Computed values

Within MACE-MPA-0 (machine-learned potential), Fe2Pd3Ni3 (Pmmm) is found to have a shear modulus (Hill average) of 82.47 GPa, a Young's modulus (Hill average) of 214.4 GPa, a Poisson's ratio (Hill average) of 0.300, a longitudinal speed of sound in a polycrystal of 5.471 km/s, a transverse speed of sound in a polycrystal of 2.925 km/s and an elastic Debye temperature of 412.9 K.
ordered MgSe0.5S0.5 (Pmc21) was studied in rSCAN, where its mean electron mass equals 0.24 electron masses.